Mg16Ti7SiO32 (C2)
functional: r2SCANh
magnetic moment: 0.00 μB/atom

Cu24Ti4Mo3ReSe32 (I-42m)
functional: DFT-r2SCAN
remark: the magnetic order is undecided
magnetic moment: 0.02 μB/atom

LaSb3Se6 (P21/m)
functional: r2SCAN+rVV10
magnetic moment: 0.00 μB/atom

MgZn2Te3 (Cc)
functional: DFT-r2SCAN
magnetic moment: 0.00 μB/atom

Y2Si2O7 (Fd-3m)
functional: DFT-r2SCAN
magnetic moment: 0.00 μB/atom

NiFeV4O12 (C2/m)
functional: DFT-r2SCAN
magnetic moment: 0.00 μB/atom

Ti3ON (R3c)
functional: DFT-r2SCAN
magnetic moment: 0.00 μB/atom

Ru5Rh3 (Pmm2)
functional: DFT-r2SCAN
magnetic moment: 0.00 μB/atom

Co6GeB2 (Immm)
functional: DFT-r2SCAN
magnetic moment: 0.81 μB/atom

Nd5Pt2Bi (I4/mcm)
functional: DFT-r2SCAN
remark: 4f moments left out
magnetic moment: 0.04 μB/atom

Hg2CdO2(SO4) (P-1)
functional: r2SCAN+rVV10
magnetic moment: 0.00 μB/atom

La4RuSi5O18 (Pm)
functional: DFT-r2SCAN
magnetic moment: 0.00 μB/atom

tetragonal PdS
functional: HSEsol
magnetic moment: 0.00 μB/atom

AlGe2Bi (I-42d)
functional: r2SCAN+rVV10
magnetic moment: 0.00 μB/atom

Hg3Cd8HfSe12 (P1)
functional: r2SCAN+rVV10
magnetic moment: 0.00 μB/atom

Mg2In2S5 (P-3m1)
functional: DFT-HSE06
magnetic moment: 0.00 μB/atom

Sc11Os4 (Fm-3m)
functional: DFT-r2SCAN
magnetic moment: 0.00 μB/atom

NiHfBr6 (P-31c)
functional: r2SCAN+rVV10
magnetic moment: 0.00 μB/atom

HP-CsB5O8
functional: DFT-HSE06
magnetic moment: 0.00 μB/atom

Sn2Te3 (R-3m)
functional: r2SCANh
magnetic moment: 0.00 μB/atom

BaCaV2O7 (P21/c)
functional: r2SCAN+U
magnetic moment: 0.00 μB/atom

Mg4Ni (P4/nbm)
functional: DFT-r2SCAN
magnetic moment: 0.00 μB/atom

ordered KTe0.5S1.5 (P21/c)
functional: DFT-r2SCAN
magnetic moment: 0.00 μB/atom

Cu16Zn7NiSn8S32 (P1)
functional: DFT-r2SCAN
magnetic moment: 0.00 μB/atom